Calculations on interstitial carbon close to the interface of nitridated SiO<sub>2</sub> on the polar faces of 4H-SiC (0.4 Å into the 4H-SiC from interface 1, the Si face, (0001), of 4H-SiC against nitrided SiO2, bonded to 4 Si at charge +2, bonded to 4 Si at charge -2) with DFT-HSE06 (remark: one site in one model; the defect moves or rebonds away from this site; this method missed its lab check; includes rebonding) yield a vertical -2-to--1 level measured from the valence band maximum of 4H-SiC of 1.98 eV, a reorganisation energy released in charge state -1 after vertical charge transition from -2 of 0.79 eV and a mass-weighted atomic displacement on charge capture or emission, ΔQ (-1/-2) of 2.6 amu^½ Å.
Calculations on a (001)-oriented anatase TiO<sub>2</sub>/SiO<sub>2</sub> superlattice (2/1 cation-layer sequence, relaxed at zero stress, symmetry C2/c, ideal anatase axes, a ≤ b, 0 K single domain, strain frozen) with r²SCAN+rVV10 with PBEsol's Born charges and ε∞ (remark: this method missed its lab check) yield a relative permittivity perpendicular to the layers, evaluated between ±1 MV/cm of 13.0, an electric-field-induced polarisation along the stacking direction at 1 MV/cm of 1.06 μC/cm2 and a stored energy density at an out-of-plane field of 1 MV/cm of 0.53 J/cm³.
Calculations on an O atom (bonded to 3 Ga; 2.69 Å from the defect) at an O vacancy holding one H (charge +1; as H on metal; the missing O was bonded to 3 Ga; nearest metals Ga at 1.8 Å, Ga at 2.0 Å, Ga at 2.1 Å, Ga at 3.1 Å and Ga at 3.6 Å) in amorphous In-Ga oxide (In:Ga = 1:5) with HSE06 on r²SCAN geometries (remark: such values missed their lab check; a learned potential made the glass; the sign means little, as η is near 1) yield a ¹⁷O C_Q of 4.35 MHz.
With HSE06 on r²SCAN geometries, we obtain for an O atom (bonded to 1 In, 1 Ga and 1 Zn at 1.83 to 2.03 Å) in a-In–Ga–Zn–O with cation ratio In:Ga:Zn = 3:2:1 (pristine, quenched model 7) (remark: such values missed their lab check; a learned potential made the glass) a ¹⁷O C_Q of 5.66 MHz.
With rev-vdW-DF2, we obtain for the reaction CH3F* → CH3* + F* on Si-terminated HfSi(210) (axes b < c < a) (remark: not checked against measurements) an energy change of the surface reaction, each species adsorbed on its own of -1.78 eV.
With r²SCAN on HSE06 geometries, we obtain for a Sn–N defect pair (Sn<sub>C</sub>–N<sub>C</sub>) in diamond (C) (charge 0, spin 1/2, about Cs symmetry, nucleus: C with 4 C at 1.53 to 1.54 Å, 3.72 Å from the atom with the most spin, mean of 2 alike) (remark: in a test radical the isotropic part was over 25% off the all-electron value) an isotropic ¹³C hyperfine coupling constant of 14.9 MHz and an axial component b of the carbon-13 hyperfine tensor (A∥ = a + 2b) of 1.33 MHz.
Calculations on Ca on Hf's site next to N on O's site in monoclinic HfO2 in P21/c (in its lowest form at each charge) with DFT-HSE06 (remark: not checked against measurements) yield a charge-state +1 relaxation volume, Fermi level pinned to the valence band edge of 10.3 Å^3 and a relaxation volume for q = +1, E<sub>F</sub> at the CBM of 10.3 Å^3.
Calculations on a surface O atom (bonded to Si, and to Zr of the adsorbate; 0.4 Å below the adsorbate-free surface's top heavy atom) beside reacted Zr(OiPr)4 (turned into C12H29O4Zr (with H from the slab, on O)) on OH-terminated α-cristobalite SiO<sub>2</sub>(101) bearing 4.9 single Si–OH groups per square nanometer (adsorption density 0.61 nm⁻²) with HSE06 ΔSCF on r²SCAN+rVV10 geometries (remark: its lab check passed, but had no case like this; other products may be lower) yield a binding energy E<sub>b</sub> of the oxygen 1s level with respect to the vacuum level of the surface without adsorbates (calibrated to one measured line) of 535.68 eV and a XPS chemical shift of O 1s from the substrate component of -2.28 eV.
Calculations on Ru in Fm-3m (stretched along [110], otherwise unconstrained) with DFT-r2SCAN (remark: past the first instability in r2SCAN) yield a lateral strain normal to both the tensile axis and [001] at 5% elongation of 0.0 %, a lateral strain normal to both the tensile axis and [001] at 7.5% elongation of -0.1 %, a lateral strain normal to both the tensile axis and [001] at 10% elongation of -0.2 %, a lateral strain normal to both the tensile axis and [001] at 12.5% elongation of -0.4 %, a lateral strain normal to both the tensile axis and [001] at 15% elongation of -0.5 % and a lateral strain normal to both the tensile axis and [001] at 17.5% elongation of -0.5 %.
With DFT-r2SCAN, we obtain for an Al dopant on a Zr site in ordered Hf<sub>0.5</sub>Zr<sub>0.5</sub>O<sub>2</sub> in Pc (N↑ − N↓ equivalent to 1 μB at q = 0 and 0 μB at q = -1) (remark: the same atoms are lower as another defect; such barriers missed their lab check, and real ones can be far lower) a classical barrier to electron trapping by the defect in charge state 0, from configuration-coordinate curves of 1.32 eV.
Calculations on the Al vacancy in AlAs (N↑ − N↓ equivalent to 1 μB at q = -2 and 0 μB at q = -3) with HISS (remark: this method missed its lab check) yield a charge-state transition level (2−/3−) referenced to the VBM of 1.63 eV and a charge-state transition level (2−/3−) under the CBM of 0.75 eV.
With DFT-r2SCAN, we obtain for a Ga atom (neighbours O at 1.81, 1.84, 1.84 and 1.88 Å; nearest metal Ga at 3.10 Å; 4.6 Å from the defect) at an O vacancy holding one H (charge 0; as H on metal; the missing O was bonded to 3 Ga; nearest metals Ga at 1.7 Å, Ga at 2.5 Å, Ga at 2.7 Å, Ga at 3.2 Å and Ga at 3.7 Å) in amorphous Ga2O3 (remark: not checked against measurements; a learned potential made the glass; this method's Ga and In couplings were 30 to 70% too small in two measured radicals; the isotropic part lacks core polarization; this form is never the stable one in HSE06) a Fermi contact term of the ⁶⁹Ga nucleus of 66.4 MHz, a gallium-69 principal hyperfine value of least magnitude of 63.6 MHz, a ⁶⁹Ga hyperfine coupling A<sub>yy</sub> (intermediate-magnitude principal value) of 64.2 MHz and a ⁶⁹Ga hyperfine principal value (largest in magnitude) of 71.3 MHz.
Calculations on the reaction Al(MeCp)(CH3)2* → Al(MeCp)(CH3)* + CH3* on Al-terminated D023-ZrAl3(110) with rev-vdW-DF2 (remark: this method missed its lab check; no saddle was found on the path) yield a top of the proposed energy profile, referenced to the adsorbed reactant of 0.00 eV and an energy of the highest point on the proposed path relative to the gas-phase reactant of -1.58 eV.
With PBEsol on r²SCAN geometries, we obtain for Zn on Ta's site at the coherent twin boundary on (112) in Ta in Im-3m (after sliding sideways from the ideal structure) (remark: not checked against measurements; the reference site may not be converged) a segregation energy at the site closest to the fault plane (negative = bound) of -0.099 eV.
With PBEsol on rescaled r²SCAN geometries, we obtain for an additional O atom in a-Ru<sub>50</sub>Zr<sub>50</sub> (averaged over supercells, no ZPE correction) (remark: not checked against measurements; for H in metallic glasses such barriers are mostly above the measured ones; a learned potential made the glass) an activation energy for permeation per atom relative to triplet O<sub>2</sub> gas of -2.73 eV.
With HISS + one-dimensional multiphonon theory with HSE06 coupling, we obtain for a Sb dopant on a N site in AlN (N↑ − N↓ equivalent to 1 μB at q = +1 and 0 μB at q = 0) (remark: the carrier changes its orbital on the way; from an extrapolated curve; such values missed their lab check badly, and real capture can be far faster) a direct MPE hole capture cross section at room temperature (initial charge 0) of 1.9e-20 cm².